4H-SiC, nitrogen–carbon complex (N_i–C_i), ground-state structure at each charge state q / HSE (remark: not checked against measurements) / change in formation energy at a hydrostatic volume change of -1.5% (charge -1, Fermi level at the valence band top): 428 meV / change in formation energy at a hydrostatic volume change of +1.5% (charge -1, Fermi level at the valence band top): -416 meV / change in formation energy at -2% biaxial strain in the (001) plane (charge -1, Fermi level at the valence band top): 1087 meV / change in formation energy at +2% biaxial strain in the (001) plane (charge -1, Fermi level at the valence band top): -1209 meV / change in formation energy at -1% strain under uniaxial stress along [100] in the most favourable orientation (charge -1, Fermi level at the valence band top): 33 meV / change in formation energy at +1% strain under uniaxial stress along [100] in the most favourable orientation (charge -1, Fermi level at the valence band top): -461 meV